amorphous SiO<sub>2</sub> with 4.1 OH/nm², MoCl5 adsorbed on a full inhibitor layer of HCOOH (bound by HCOOH + OH* → CHO2* + H2O; 4.1 per nm²), 1.45 nm² of surface per supercell
functional: r2SCAN+rVV10
remark: one patch of a glass that a learned potential made; the slab has a lower form
shortest distance from the molecule's Mo to an inhibitor's O: 2.26 Å
height of the precursor's Mo above the undisturbed layer's top heavy atom: 1.3 Å
net Bader charge of the adsorbed molecule: -0.05 e